compound, symmetry, method, cell volume per atom [Å3/atom]
PdAgK2F5, "P4/mmm, #123", r2SCAN+rVV10, 17.7
Hg2RbF6, "P4/mmm, #123", r²SCAN, 19.0